Simulation summary

Within r²SCAN+rVV10, Cr<sub>5</sub>B<sub>3</sub> (112) (I4/mcm)/Bi<sub>2</sub>Te<sub>2</sub>S (0001) (R-3m) is found to have a minimum atom–atom distance between film and substrate of 2.47 Å and an interface dipole barrier of 0.636 eV.

Within r²SCAN+rVV10, Mo<sub>2</sub>C (101) (Pbcn)/Sm (0001) (P6<sub>3</sub>/mmc) is found to have a work of separation per unit area of 3.67 J/m^2, a minimum atom–atom distance between film and substrate of 2.46 Å and a Φ(Mo<sub>2</sub>C) − Φ(Sm) of 0.891 eV.

InScZr<sub>2</sub> (I4/mmm, no. 139) was studied in r²SCAN+rVV10, where its interfacial adhesion work with MgO(001) computed using r2SCAN+rVV10 equals 2.22 J/m^2.

GaTe on GeH was studied in r²SCAN+rVV10, where its binding energy per unit area equals 8.08 meV Å⁻², its interlayer distance equals 2.83 Å and its interfacial dipole step ΔV equals -0.0257 eV.

the Ti<sub>2</sub>AlC (0001) (P6<sub>3</sub>/mmc)/MoS<sub>2</sub> (0001) (R3m) interface was studied in r²SCAN+rVV10 with HSE06 band edges (remark: this method failed a lab check: a barrier's change between two metals on one substrate), where its n-type barrier height equals 0.515 eV and its p-type barrier height equals 0.896 eV.

HfCuGeAs (P4/nmm) was studied in r²SCAN, where its enthalpy of formation equals -0.6 eV per atom.

a MoSSe/MoTe<sub>2</sub> van der Waals heterostructure was studied in r²SCAN+rVV10 with HSE06 band edges (remark: this method failed a lab check: barrier for holes), where its barrier height for holes going from MoTe<sub>2</sub> to MoSSe equals 0.506 eV.

Within r²SCAN+rVV10, Na (100) (Im-3m)/AgGaS<sub>2</sub> (101) (I-42d) is found to have a minimum atom–atom distance between film and substrate of 2.62 Å and an interface dipole barrier of -1.64 eV.

Within r²SCAN+rVV10 with HSE06 band edges, I4/mmm K2HgO2(110) on C2/c Ta2O5(100) is found to have a barrier height for holes going from K<sub>2</sub>HgO<sub>2</sub> to Ta<sub>2</sub>O<sub>5</sub> of 0.674 eV and a barrier height for electrons going from Ta<sub>2</sub>O<sub>5</sub> to K<sub>2</sub>HgO<sub>2</sub> of -0.725 eV.

LaOCl (001) (P4/nmm)/CaIn<sub>2</sub>P<sub>2</sub> (0001) (P6<sub>3</sub>/mmc) was studied in r²SCAN+rVV10, where its work of separation per unit area equals 0.510 J/m^2, its minimum atom–atom distance between film and substrate equals 2.67 Å and its interface dipole barrier equals -0.305 eV.

Within r²SCAN+rVV10, RuS<sub>2</sub> (100) (Pa-3)/Ba<sub>2</sub>ZnO<sub>3</sub> (001) (C2/c) is found to have a work of separation per unit area of 0.852 J/m^2, a minimum atom–atom distance between film and substrate of 2.14 Å and an interface dipole barrier of 1.47 eV.

Within r²SCAN+rVV10, NiAl (110) (Pm-3m)/FePt (001) (P4/mmm) is found to have a work of separation per unit area of 3.89 J/m^2, a minimum atom–atom distance between film and substrate of 2.50 Å and a Φ(NiAl) − Φ(FePt) of -0.340 eV.

SrWO<sub>4</sub> (001) (I4<sub>1</sub>/a)/ZnGeN<sub>2</sub> (010) (Pna2<sub>1</sub>) was studied in r²SCAN+rVV10, where its work of separation per unit area equals 1.72 J/m^2, its minimum atom–atom distance between film and substrate equals 1.82 Å and its interface dipole barrier equals -0.189 eV.

the AgGaSe<sub>2</sub> (103) (I-42d)/CuInSe<sub>2</sub> (103) (I-42d) heterojunction, coincidence cell 2 was studied in r²SCAN+rVV10 with HSE06 band edges, where its barrier height for holes going from AgGaSe<sub>2</sub> to CuInSe<sub>2</sub> equals -0.323 eV and its barrier height for electrons going from CuInSe<sub>2</sub> to AgGaSe<sub>2</sub> equals 0.324 eV.

the NdOBr (001) (P4/nmm)/TaRuSb (100) (F-43m) heterojunction was studied in r²SCAN+rVV10 with HSE06 band edges (remark: 4f levels left out), where its barrier height for holes going from NdOBr to TaRuSb equals -3.00 eV and its barrier height for electrons going from TaRuSb to NdOBr equals 1.25 eV.

C (0001) (P6<sub>3</sub>/mmc)/Au<sub>2</sub>O<sub>3</sub> (010) (Fdd2), coincidence cell 2 was studied in r²SCAN+rVV10, where its minimum atom–atom distance between film and substrate equals 2.66 Å and its interface dipole barrier equals -1.90 eV.

Within r²SCAN+rVV10, P63/mmc Zn(0001) on Pm-3m TiRu(111) is found to have a work of separation per unit area of 4.04 J/m^2, a minimum atom–atom distance between film and substrate of 2.53 Å and a Φ(Zn) − Φ(TiRu) of 0.00549 eV.

NbGa<sub>3</sub> (001) (I4/mmm)/PtSe<sub>2</sub> (0001) (P-3m1) was studied in r²SCAN+rVV10, where its work of separation per unit area equals 1.11 J/m^2, its minimum atom–atom distance between film and substrate equals 2.59 Å and its Φ(NbGa<sub>3</sub>) − Φ(PtSe<sub>2</sub>) equals -0.535 eV.

Within r²SCAN+rVV10, Zr (0001) (P6<sub>3</sub>/mmc)/HoRh (111) (Pm-3m), coincidence cell 2 is found to have a work of separation per unit area of 3.67 J/m^2, a minimum atom–atom distance between film and substrate of 2.52 Å and a Φ(Zr) − Φ(HoRh) of 0.414 eV.

the La<sub>2</sub>Si<sub>2</sub>O<sub>7</sub> (011) (P2<sub>1</sub>/c)/MgSe (100) (Fm-3m) heterojunction was studied in r²SCAN+rVV10 with HSE06 band edges, where its barrier height for holes going from La<sub>2</sub>Si<sub>2</sub>O<sub>7</sub> to MgSe equals -3.26 eV and its barrier height for electrons going from MgSe to La<sub>2</sub>Si<sub>2</sub>O<sub>7</sub> equals 1.16 eV.

Ag (111) (Fm-3m)/CaPtF<sub>6</sub> (01-12) (R-3) was studied in r²SCAN+rVV10 (remark: this method failed a lab check: work of separation), where its work of separation per unit area equals 1.37 J/m^2.

Within r²SCAN+rVV10 with HSE06 band edges, Na (110) on a HfO<sub>2</sub> (210) (polar orthorhombic hafnia type) substrate is found to have an n-type barrier height of 1.43 eV.

1L GaSe on an Al (100) electrode was studied in r²SCAN+rVV10 with HSE06 band edges (remark: this method failed a lab check: a barrier's change between two contacts, against spectra), where its n-type barrier height equals 1.02 eV and its p-type barrier height equals 1.97 eV.

GeTeZr<sub>2</sub> (P6<sub>3</sub>/mmc, no. 194) was studied in r²SCAN, where its mean atomic volume equals 23 Å³/atom.